Simulation summary

| crystal | space group | system | theory | result |
|---|---|---|---|---|
| ZrTaNbRu3 intermetallic | P4mm, no. 99 | - | MACE-MPA-0 (machine-learned potential) | Hill-averaged shear modulus GH 48.34 GPa; VRH-averaged elastic modulus E 133.9 GPa; elastic stiffness c11 262.2 GPa; elastic stiffness c12 140.9 GPa; elastic stiffness c13 165.4 GPa; elastic stiffness c33 295.6 GPa |
| Ag2CO3 | P2_1/m, no. 11 | at 12 GPa | GGA-PBEsol | Hill-averaged shear modulus GH 27.67 GPa; VRH-averaged elastic modulus E 77.97 GPa; Hill-averaged Poisson ratio 0.409; longitudinal sound speed in the polycrystalline material 5.007 km/s; speed of sound (shear waves, polycrystal) 1.964 km/s |
| CdGeTeO6 | P312, no. 149 | - | GGA-PBEsol | Hill-averaged shear modulus GH 55.11 GPa; VRH-averaged elastic modulus E 144.9 GPa; elastic stiffness c11 284.4 GPa; elastic stiffness c12 135.9 GPa; elastic stiffness c13 70.92 GPa |
| In2SSeTe | Cm, no. 8 | - | PET-OMat-S+D3(BJ) (machine-learned potential) | Hill-averaged shear modulus GH 13.28 GPa; VRH-averaged elastic modulus E 33.84 GPa; Hill-averaged Poisson ratio 0.274; longitudinal sound speed in the polycrystalline material 2.869 km/s; speed of sound (shear waves, polycrystal) 1.600 km/s; Debye temperature (elastic) 170.7 K |
| CuTlSe2 (copper thallium selenide) | P-4m2, no. 115 | - | DFT-LDA | Hill-averaged shear modulus GH 19.86 GPa; VRH-averaged elastic modulus E 54.01 GPa; elastic stiffness c11 96.01 GPa; elastic stiffness c12 40.68 GPa; elastic stiffness c13 56.31 GPa; elastic stiffness c33 78.90 GPa |
| Ag3Cu5 intermetallic | Cmmm, no. 65 | - | PET-MAD-S 1.6 (machine-learned potential) | Hill-averaged shear modulus GH 41.90 GPa; VRH-averaged elastic modulus E 112.1 GPa; highest zone-center phonon frequency of the computed cell 209.6 cm⁻¹; Hill-averaged Poisson ratio 0.338; longitudinal sound speed in the polycrystalline material 4.202 km/s; speed of sound (shear waves, polycrystal) 2.079 km/s |
| Mg2Zn2SnWO8 | C2/m, no. 12 | - | SevenNet-l3i5 (machine-learned potential) | Hill-averaged shear modulus GH 51.82 GPa; VRH-averaged elastic modulus E 137.3 GPa; Hill-averaged Poisson ratio 0.325; longitudinal sound speed in the polycrystalline material 5.740 km/s; speed of sound (shear waves, polycrystal) 2.926 km/s; Debye temperature (elastic) 426.9 K |
| ZrGe2S5Te | Cm, no. 8 | - | rVV10 | Hill-averaged shear modulus GH 12.72 GPa; VRH-averaged elastic modulus E 33.55 GPa; highest zone-center phonon frequency of the computed cell 345.6 cm⁻¹; enthalpy of mixing ΔH_mix from the P31m end members Ge3S5Te and Zr3S5Te 29.62 meV atom⁻¹; Hill-averaged Poisson ratio 0.319 |
| Ca6SnS8 (calcium tin sulfide) | Fm-3m, no. 225 | - | PET-OMat-S (machine-learned potential) | Hill-averaged shear modulus GH 32.52 GPa; VRH-averaged elastic modulus E 80.11 GPa; elastic stiffness c11 102.8 GPa; elastic stiffness c12 23.26 GPa; elastic stiffness c44 28.42 GPa; Hill-averaged Poisson ratio 0.232 |
| NaGeAs | R3m | - | GGA-PBEsol | Hill-averaged shear modulus GH 23.13 GPa; VRH-averaged elastic modulus E 57.45 GPa; elastic stiffness c11 91.61 GPa; elastic stiffness c12 20.57 GPa; elastic stiffness c13 16.53 GPa |
| Li2Ga2Se3Te | C2 | - | PET-OMat-S (machine-learned potential) | Hill-averaged shear modulus GH 17.09 GPa; VRH-averaged elastic modulus E 43.67 GPa; Hill-averaged Poisson ratio 0.278; longitudinal sound speed in the polycrystalline material 3.638 km/s; speed of sound (shear waves, polycrystal) 2.018 km/s; Debye temperature (elastic) 227.0 K |
| GaAl2B2As5 | R3m, no. 160 | - | PET-OMat-S (machine-learned potential) | Hill-averaged shear modulus GH 47.72 GPa; VRH-averaged elastic modulus E 119.2 GPa; elastic stiffness c11 139.3 GPa; elastic stiffness c12 43.12 GPa; elastic stiffness c13 42.17 GPa; elastic stiffness c33 182.9 GPa |
| Ga3AlP2N2 | Pmm2 | - | GGA-PBEsol | Hill-averaged shear modulus GH 64.71 GPa; VRH-averaged elastic modulus E 164.5 GPa; highest zone-center phonon frequency of the computed cell 581.9 cm⁻¹; enthalpy of mixing ΔH_mix from the Pmm2 end members Ga3AlN4 and Ga3AlP4 243.4 meV atom⁻¹; Hill-averaged Poisson ratio 0.271; Vickers hardness (empirical model) 9.771 GPa |
| CaMn3O6 (calcium manganese oxide) | R3, no. 146 | - | PET-OMat-S (machine-learned potential) | Hill-averaged shear modulus GH 60.80 GPa; VRH-averaged elastic modulus E 158.7 GPa; elastic stiffness c11 242.3 GPa; elastic stiffness c12 112.5 GPa; elastic stiffness c13 83.79 GPa; elastic stiffness c33 192.0 GPa |
| CsKPdCl4 (cesium potassium palladium chloride) | Pmmm, no. 47 | - | PET-MAD-S 1.6 (machine-learned potential) | Hill-averaged shear modulus GH 7.74 GPa; VRH-averaged elastic modulus E 19.57 GPa; Hill-averaged Poisson ratio 0.264; longitudinal sound speed in the polycrystalline material 2.834 km/s; speed of sound (shear waves, polycrystal) 1.604 km/s; Debye temperature (elastic) 165.3 K |
| EuIrGe2 (europium iridium germanide) | R-3m, no. 166 | - | MACE-MPA-0 (machine-learned potential) | Hill-averaged shear modulus GH 28.82 GPa; VRH-averaged elastic modulus E 76.51 GPa; elastic stiffness c11 150.5 GPa; elastic stiffness c12 79.50 GPa; elastic stiffness c13 45.61 GPa; elastic stiffness c33 78.07 GPa |